Simulation summary

Mo2Rh3Ir3 (Amm2, no. 38)
functional: r²SCAN
average Bader charge of Mo: 1.13 e
average Bader charge of Rh: -0.26 e
average Bader charge of Ir: -0.49 e

MnGa4O8 (C2/m, no. 12)
functional: r²SCAN+U
elastic modulus c44: 76.7 GPa
elastic modulus c55: 67.8 GPa
elastic modulus c66: 96.2 GPa
elastic modulus c15: -25.4 GPa
elastic modulus c25: -19.0 GPa
elastic modulus c35: -10.0 GPa

Cu6InGe (P-6m2, no. 187)
functional: r²SCAN
partial DOS of Cu 3d states at E_F per eV and Cu atom: 0.11
partial DOS of In 5s states at E_F per eV and In atom: 0.080
partial DOS of In 5p states at E_F per eV and In atom: 0.52
partial DOS of Ge 4s states at E_F per eV and Ge atom: 0.081
partial DOS of Ge 4p states at E_F per eV and Ge atom: 0.45

CaCu6Sb4 (P-6, no. 174)
functional: r²SCAN
closest Cu–Cu contact distance: 2.58 Å
nearest-neighbour bond length d(Cu–Sb): 2.64 Å
nearest-neighbour bond length d(Ca–Sb): 3.24 Å

LaPt3Al2 (Cmcm, no. 63)
functional: r²SCAN
hyperbolic spectral bandwidth Δ(ħω): 0.00 eV
mean imaginary dielectric constant ε₂ due to interband transitions at wavelengths of 800 to 2500 nm: 44

SrCu2AgSb2 (P-3m1, no. 164)
functional: r²SCAN
optical dielectric constant (real part, 633 nm): 9.0
ε_2 at 633 nm: 8.2

Mg4RhPdGe2 (P-6m2, no. 187)
functional: r²SCAN
ratio of absorption cross-section to particle volume for a small sphere suspended in water at wavelengths of 400 to 700 nm: 17 μm²/μm³
ratio of absorption cross-section to particle volume for a small sphere suspended in water at wavelengths of 700 to 1350 nm: 5.2 μm²/μm³

PbAt4O12 (P-1, no. 2)
functional: r²SCAN
O 2p PDOS per atom integrated over occupied states: 4.9
oxygen 2p band centre (filled states only, valence band top at zero): -2.09 eV